Simulation summary

r2SCAN gives ZrGe2O6 [P-31m, #162] a V/N of 10.4 Å³ per atom. G0W0 from r2SCAN gives RbBiTe2 [R-3m, #166] a theoretical QP gap at the G0W0 level of 1.77 eV.